{"compound": "rhombohedral Cd₂SSe", "space_group": "No. 166", "system": "on the lattice of Sn2SSe", "method": "GGA-PBEsol", "average electron speed at the Fermi level [10⁵ m/s]": 3.252}